DFT results

tetragonal CaMgAg (No. 107) was studied in GGA-PBEsol, where its mean Fermi velocity ⟨v_F⟩ equals 5.540 10⁵ m/s, its G_H equals 20.43 GPa, its polycrystalline Young's modulus (Hill) equals 52.52 GPa, its C11 equals 61.21 GPa, its C12 equals 33.57 GPa and its C13 equals 32.85 GPa.